Calculations on ordered Cd0.75Zn0.25S (I-42m, No. 121) with HSE06 hybrid DFT yield a calculated band gap of 2.32 eV.

Calculations on Gd3CuO6 (P-1, No. 2) (temperature: 300, grain: 50) with Boltzmann equation in r2SCAN+U yield a mean width of the phonons, as a share of their frequency, at 300 K by the Boltzmann equation in r2SCAN+U of 2.60 % and a share of the lattice thermal conductivity that is tunnelling between modes at 300 K by the Boltzmann equation in r2SCAN+U of 13.49 %.

With r2SCAN meta-GGA, we obtain for Zr3Ti3N (Fd-3m, No. 227) a bulk modulus of 125 GPa.

Calculations on Cu2Ga2Te3S (Fmm2, No. 42) with r2SCAN+rVV10 yield a density of 5.76 g/cm³, an energy above competing phases of 38 meV/atom and a cohesive energy of 3.48 eV/atom.